We ran HSE06 on Ga on In's site beside a vacancy of Se in free-standing monolayer InSe (remark: a charge is only barely stable; such values missed their lab check) and found that its transition level above valence band (0/-1) is 2.18 eV, its transition level below conduction band (0/-1) is 0.09 eV, its transition level relative to the vacuum level (0/-1) is -4.25 eV, its transition level above valence band (-1/-2) is 2.77 eV, its transition level below conduction band (-1/-2) is -0.51 eV and its transition level relative to the vacuum level (-1/-2) is -3.66 eV.